Formula & System & Theory & Remark & Reaction energy per added molecule (on going from 2.33 to 3.11 per nm², negative if favourable) [eV] \\
\hline
bare rutile SnO2(110) & ordered monolayer of the phosphonic acid C2H7O3P (R-PO(OH)2 → RPO3H* + H*, R = ethyl, H* on a surface anion) & r²SCAN+rVV10 on rev-vdW-DF2 geometries & not checked against measurements; sensitive to the slab's thickness; a small difference, which magnifies errors; at one density or more, a proton has passed between the heads, so the equation gives their average form; at one density or more, protons moved, so the layer isn't quite the equation's product & -2.0 \\